Calculated properties

We ran r²SCAN+rVV10 on the reaction Si-C + HCl → Si-Cl + H-C of one molecule with one Si-C bond in amorphous SiC:H dielectric whose H atomic fraction is 42% (represented by Si$_{40}$C$_{44}$H$_{60}$) (one 1.88 Å site chosen for a low transition-state energy, attacked Si having 3 C and 1 Si nearest neighbours, leaving C having 2 H and 2 Si, at angles of 111°, 111° and 112° to the bond) (remark: this method missed its lab check on reaction energies; the glass is a bond-switching model) and found that its ΔG of reaction at 25 °C, 1 bar per gas is -0.11 eV, its ΔG of reaction at 400 °C, 1 bar per gas is 0.44 eV and its ΔG of reaction at 900 °C, 1 bar per gas is 1.16 eV.

When an yttrium-for-germanium substitution (YGe) in tetragonal GeO$_{2}$ (total magnetization (μB): 2 for q = +1, 1 for q = 0) is calculated with hybrid DFT (HSE06) (remark: the carrier changes its orbital on the way; from an extrapolated curve; such barriers missed their lab check, and real ones can be far lower), the classical electron-capture energy barrier from the crossing of the configuration-coordinate curves, initial charge +1 is 1.04 eV, the Marcus electron-capture barrier, q = +1 is 1.36 eV, the classical activation energy for hole capture at charge 0, from the CC diagram is 0.23 eV and the Marcus activation energy for hole capture by the defect in charge state 0 is 0.23 eV.

When an O atom (bonded to 1 In and 3 Zn at 1.93 to 2.14 Å) in amorphous In-Zn-O with In:Zn = 1:2 (undefected host, quenched structure no. 6) is calculated with HSE06 on r²SCAN geometries (remark: such values missed their lab check; a learned potential made the glass), the electric quadrupole coupling constant C_Q of the O-17 nucleus is 2.31 MHz.

We ran DFT (r2SCAN) on a phosphorus-for-aluminum substitution (PAl) in AlAs$_{8}$Ga$_{7}$ in F-43m (atomically ordered alloy) and found that its number of unpaired electrons in the +2 charge state is 0.0, its number of unpaired electrons in the +1 charge state is 1, its number of unpaired electrons in the 0 charge state is 0.0 and its on-site magnetic moment of P in the +1 charge state, integrated over the PAW sphere is 0.11 μ_B.

We ran DFT (r2SCAN) on an O atom (bonded to 3 In and 1 Ga; 3.32 Å from the defect) at an O vacancy holding one H (charge -1; as H on metal; the missing O was bonded to 1 In and 2 Ga; nearest metals Ga at 1.7 Å, In at 2.0 Å, Ga at 3.0 Å, Ga at 3.5 Å and Ga at 3.5 Å) in amorphous In-Ga oxide (In:Ga = 1:1) (remark: not checked against measurements; a learned potential made the glass; it may ionize in a larger cell; metals trap two of the electrons, and in HSE06 such forms are almost never as stable as charge +1; includes a lasting rearrangement of the glass; without the cell's charged background, about 0.2 eV higher per unit of positive charge; with the core hole its sign may differ) and found that its O 1s binding energy shift in the initial-state approximation, relative to the O mean in the pristine film is 0.35 eV and its initial-state O 1s core-level binding energy shift relative to the same atom in the defect-free structure is 0.09 eV.

When a Br atom (no bond to the surface; accepting 4 H bonds from N) of reacted HBr (split into Br (with no bond to the surface) and H (on N)) on AlN(10-10), with one NH2 on each top Al and one H on each top N (coverage 1.08 per nm²) is calculated with r²SCAN+rVV10 (remark: other products may be lower), the d$_{min}$(H···A) for H-bonds accepted from N is 2.21 angstrom and the vertical offset Δz from the highest non-H atom of the pre-adsorption surface is 1.4 angstrom.

We ran PBEsol ΔSCF on r²SCAN+rVV10 geometries on a C atom (bonded to 2 O and C) of intact adsorbed tBuCOOH on hydroxylated monoclinic ZrO$_{2}$(-111) surface (4.5 bridging OH/nm²) (coverage = 0.75/nm2) (remark: its lab check passed, but had no case like this; at best metastable, as a reacted form is lower; less sure, as electrons probably drifted into a level that the hole pulls down) and found that its BE(C 1s) relative to E$_{vac}$ of the surface prior to adsorption (single-line experimental calibration) is 293.58 eV.

When yttrium-doped cubic SrTiO$_{3}$ (space group Pm-3m), 3.7% Sr-site substitution, 6.2×10²⁰ cm⁻³ (periodic dopants in charge state q = 0, undoped lattice parameters from r2SCAN, w/o SOC) is calculated with LAK on r²SCAN geometries (remark: the same calculation in HSE06 missed its lab check; forms that distort the whole host were lower), the m*$_{e}$,opt of the undoped host in the RBA at matched carrier density is 0.748 m0 and the unscreened plasma energy of the undoped host in the rigid-band approximation at the same electron concentration is 1.07 eV.

When the aqueous half-reaction [Cu(NH3)4(H2O)]³⁺ + H2O + e⁻ ⇌ [Cu(NH3)4(H2O)2]²⁺ is calculated with ωB97M-V/C-PCM//B3LYP-D4 with no outer waters and a literature proton hydration energy (remark: the same calculation in ωB97M-V/SMD missed its lab check), the standard reduction potential on the SHE scale is 2.96 V.

When vacancy-mediated migration of magnesium in Al$_{3}$Nb in I4/mmm (Al sublattice, paired with V_Al, rich limits at the elemental references or the onset of spontaneous vacancy formation, other compounds not considered) is calculated with PBEsol on r²SCAN geometries (remark: the same calculation in r2SCAN missed its lab check; diffusion in real samples may be far faster), the diffusion activation energy at the equilibrium vacancy concentration under Nb-rich conditions is 2.74 eV and the diffusion activation energy at the equilibrium vacancy concentration under Al-rich conditions is 3.31 eV.

When the arsenic interstitial ($\mathrm{As_{i}}$) in zircon (O$_{4}$SiZr) (dopant-favourable growth limit, μ_As − μ_As(elemental) = 0 eV) is calculated with r²SCAN with HSE06 band edges (remark: a lower state may be missing; not checked against measurements), the defect formation energy of the +2 charge state for E$_{F}$ at the valence band edge is 1.07 eV, the defect formation energy of the +1 charge state for E$_{F}$ at the valence band edge is 4.36 eV, the defect formation energy of the 0 charge state for E$_{F}$ at the valence band edge is 8.37 eV, the defect formation energy of the -1 charge state for E$_{F}$ at the valence band edge is 12.30 eV, the defect formation energy of the -2 charge state for E$_{F}$ at the valence band edge is 17.59 eV and the defect formation energy of the -3 charge state for E$_{F}$ at the valence band edge is 22.36 eV.

When an extra Co atom in amorphous SiOₓ with x = 1.75 (charge +2, mean over cells' lowest sites) is calculated with DFT (r2SCAN) (remark: the glass is a bond-switching model), the total magnetization is 3 μ_B.

When an intermediate of the gas-phase ligand exchange Zr(N(CH3)2)4 + SiH2Cl2 → Zr(N(CH3)2)3Cl + SiH2ClN(CH3)2 (singlet, with both the old and the new bonds) is calculated with r²SCAN-D4//ωB97X-D3(BJ) (remark: not checked against measurements), the enthalpy change from the free reactants at 298 K is -52.3 kJ/mol.

When a manganese-for-silicon substitution (MnSi) in sinoite (N$_{2}$OSi$_{2}$) (charge 0, spin 3/2, about C1 symmetry, nucleus: N with 2 Si at 1.71 to 1.72 Å and 1 Mn at 1.82 Å, 1.82 Å from the atom with the most spin) is calculated with hybrid DFT (HSE06), the p-projected spin magnetization within the atom's PAW sphere is -0.020 electrons.

We ran a mean-field microkinetic model on rev-vdW-DF2 (worse than guessing on published processes) on AB-type thermal ALD of Al$_{3}$Sc on Al/Sc-terminated Al$_{3}$Sc(111) (A = ScBr$_{3}$, B = Al(CH$_{3}$CH(CH$_{2}$)CH$_{3}$)3) (doses: 10 Pa for 2 s then 100 Pa for 10 s, with 5 s purges) (remark: this model missed its lab check; the cycles deposit an excess of the co-reactant's metal, with solid C favoured; the co-reactant alone keeps depositing its own metal; growth may be false, as a reactant would probably just condense) and found that its net Sc GPC at 300 °C is 0.050 atoms/nm².

We ran r²SCAN ΔSCF on an O atom (neighbours In at 2.15 Å (which has 5 O), In at 2.16 Å (5 O), In at 2.27 Å (4 O), In at 2.33 Å (6 O); 2.94 Å from the defect) at an O vacancy (charge 0; the missing O was bonded to 3 In; nearest metals In at 1.9 Å, In at 2.0 Å, In at 2.3 Å, In at 2.5 Å and In at 3.4 Å) in In$_{2}$O$_{3}$ in the amorphous phase (remark: not checked against measurements; a learned potential made the glass; it may ionize in a larger cell; includes a lasting rearrangement of the glass) and found that its O 1s XPS binding energy shift vs. the mean over O atoms in the defect-free film is 0.18 eV.

We ran DFT (r2SCAN) on CSi in F-43m (under equibiaxial tensile strain in the (111) plane, relaxed along the normal) and found that its interatomic distance of the most elongated Si-C neighbor pair at 22% applied biaxial strain is 2.247 angstrom, its interatomic distance of the most elongated Si-C neighbor pair at 24% applied biaxial strain is 2.282 angstrom and its interatomic distance of the most elongated Si-C neighbor pair at 26% applied biaxial strain is 2.316 angstrom.

When the gas-phase formation of Ti(OOH)Cl$_{3}$ and CH$_{4}$ from Ti(CH$_{3}$)Cl$_{3}$ and H$_{2}$O$_{2}$ by protonolysis is calculated with ωB97X-D3(BJ), the ΔS$_{r}$(T = 298 K, P = 1 bar) is -25.8 J/(mol K) and the ΔZPE of reaction is 3.6 kJ/mol.

We ran ωB97M-V/SMD//B3LYP-D4 on the aqueous cleavage of the Si-H bond of Si(OSiH3)2(SiH3)-H (a cluster model of silicon's native oxide) by acid hydrolysis with H3O⁺ (explicit solvation by 3 extra waters, 1 molar etchant, direct channel, not via an adduct) (remark: this method missed its lab check; probably too high, as the hydronium must stay beside the bond) and found that its E$_{el}$(reactant complex) − E$_{el}$(separated reactants) is -27.7 kJ/mol, its E$_{rel}$(TS) vs. separated reactants, Si-O forming, Si-H breaking, 3 H transferred is 64.9 kJ/mol and its electronic energy of the product complex relative to the isolated reactants is -91.8 kJ/mol.

We ran r²SCAN on r²SCAN+rVV10 geometries on a surface Ru atom (bonded to 2 H and 9 Ru, and to Si of the adsorbate; 0.1 Å above the adsorbate-free surface's top heavy atom; one of 2 alike) beside intact adsorbed SiF2 on H_fcc/Ru(0001) at θ_H = 1 (coverage = 0.99/nm2) (remark: a bond of the surface opens) and found that its ground-state q$_{Bader}$(Ru) is -0.21 e, its Bader charge on Ru in the core-hole state, including the charge of the hole is -0.50 e and its range of initial-state Ru 3d5/2 core-level shifts among like atoms (max − min) is 0.08 eV.

When Hf$_{2}$Si$_{2}$O$_{5}$N$_{2}$ glass (across 5 models of 110 atoms each) is calculated with r²SCAN+rVV10 (remark: a learned potential made the glass), the density is 6.20 g/cm³.

We ran DFT (PBEsol) on P42/nmc tetragonal Hf$_{0.5}$Zr$_{0.5}$O$_{2}$, Sr on 6.25% of cation sites, compensating O vacancies on 3.12% of O sites (in-plane cell vectors of the polar phase's (001) plane scaled by 0% biaxial strain, own orientation of lowest energy, one special quasi-random Hf$_{15}$Zr$_{15}$Sr$_{2}$O$_{62}$ cell) (remark: the same calculation in r2SCAN+rVV10 missed its lab check; the tetragonal cell is distorted, and is tetragonal only on average) and found that its relative energy with respect to the ferroelectric Pca2_1 film is -7.5 meV per formula unit.

We ran r²SCAN with half a core hole on an O atom (neighbours Ga at 1.89 Å (which has 4 O), Zn at 1.95 Å (4 O), Ga at 1.95 Å (5 O); 2.87 Å from the defect) at an O vacancy (charge +2; the missing O was bonded to 1 In, 1 Ga and 2 Zn; nearest metals Zn at 2.6 Å, Zn at 2.9 Å, Ga at 3.1 Å, In at 3.1 Å and In at 3.4 Å) in amorphous In-Ga-Zn-O (In:Ga:Zn = 3:1:2) (remark: such values missed their lab check; a learned potential made the glass; includes a lasting rearrangement of the glass) and found that its O K-edge XAS onset shift vs. the same atom in the defect-free structure is -0.36 eV and its E$_{centroid}$(with defect) − E$_{centroid}$(without defect) for the same atom's O K-edge absorption is 0.20 eV.

We ran rev-vdW-DF2 on the band of the bend of NH bonded to Ga and Si (the lower in wavenumber of 2 such; one mode per cell) at the reacting site after the step N-H* + SiMe3(NMe2) → N-SiMe3* + HNMe2 on NH$_{2}$/H-terminated GaN(10-10) (one NH$_{2}$ on each surface Ga, one H on each surface N) (simulation cell of 1.0 nm²) (remark: the product may have lower forms) and found that its wave number (harmonic) is 629 cm-1.

When Si-N bond breaking by H2O, with assistance from NH$_{3}$, in the water-solvated Si(CH$_{2}$SiH$_{3}$)(OH)$_{2}$-NHSiH$_{3}$ cluster model of SiCN (plus 3 explicit H2O, etchant conc. 1 M, proceeding associatively) is calculated with ωB97M-V/SMD//B3LYP-D4 (remark: this method missed its lab check), the electronic energy of the product complex relative to the isolated reactants is -79.9 kJ/mol.

When the reaction Si-O + HCl → Si-Cl + H-O of one molecule with one Si-O bond in borophosphosilicate glass with three B and two P to 14 Si (modelled as Si28B6P4O75) (at one 1.61 Å bond picked as typical, with the attacked Si bonded to 4 O, and the leaving O to 2 Si at an angle of 147° to the bond) is calculated with r²SCAN+rVV10 (remark: not checked against measurements; the glass is a bond-switching model), the encounter complex energy relative to the infinitely separated molecule and glass is -0.42 eV.

We ran hybrid DFT (HSE06) on W on Hf's site next to interstitial H in HfZrO4 in Pc (net spin 0 μB at charge +3 and 1 μB at charge +2) (remark: the pair isn't bound at some charges; the host also self-traps holes; such barriers missed their lab check, and real ones can be far lower) and found that its classical activation energy for hole capture at charge +2, from the CC diagram is 1.11 eV and its Marcus activation energy for hole capture by the defect in charge state +2 is 0.94 eV.

We ran r²SCAN+rVV10 on lanthanum and tantalum co-doped ZrO$_{2}$, monoclinic P21/c polymorph, 6.25% and 6.25% of cation sites respectively (in-plane cell vectors of the polar phase's (001) plane scaled by -2% biaxial strain, own orientation of lowest energy, one special quasi-random Zr$_{28}$La$_{2}$Ta$_{2}$O$_{64}$ cell) and found that its average QTAIM atomic charge of Zr is 2.67 e.

When interstitial O near the Ge(001)/GeO$_{2}$ interface (0.6 Å from interface 1 in a-GeO$_{2}$, bonded to 2 Ge for q = 0 and to 2 Ge for q = -2) is calculated with TASK (remark: one site in one model; shallow levels aren't counted; the defect moves or rebonds away from this site), the stable charge state throughout the Ge band gap is 0.00 e.

When the band of the Al-O stretch of O bonded to Al and Mo (mixed with the Mo-O stretch of O bonded to Al and Mo; the lower in wavenumber of 2 such; one mode per cell) at the reacting site after the step MoO2Cl2 → MoO2Cl* + Cl* on pristine Al(111) slab (simulation cell of 1.1 nm²) is calculated with DFT (PBEsol) (remark: the product may have lower forms), the mean length of the bonds involved in the stretch is 1.829 angstrom.

We ran r²SCAN + Landauer transport on substitutional Co on the Ru site at the Σ7(321)[-111] symmetric tilt grain boundary in CsCl-type RuAl (3.0 solute atoms/nm²) (remark: this method missed its lab check on pure metals' clean boundaries; the functionals differ widely on the added resistance; what a magnetic solute adds depends strongly on the functional; the functionals differ on the solute's moment; may not be converged) and found that its solute contribution to the specific grain boundary resistance is -0.090 fΩ m², its RA is 1.03 fΩ m², its average reflection probability R is 58.4 % and its area-normalised Landauer conductance, G/A is 0.5689 ×10¹⁵ S/m².

We ran DFT (PBEsol) on vacancy-compensated Ca-doped Pca2₁ HfO$_{2}$, Ca on 6.25% of cation sites and vacancies on 3.12% of O sites (uniform cation-plane-crossing switching path through Pbcm (oxygen crosses), (111) film, ε$_{biax}$ = +2%, one quasirandom Hf$_{30}$Ca$_{2}$O$_{62}$ cell) (remark: the same calculation in r2SCAN+rVV10 missed its lab check; real films switch at far lower fields) and found that its forward-switching intrinsic E$_{c}$, from the steepest gradient of the energy–polarization path is 21.0 MV/cm and its intrinsic coercive field for backward switching, from the steepest slope of the energy path is 19.4 MV/cm.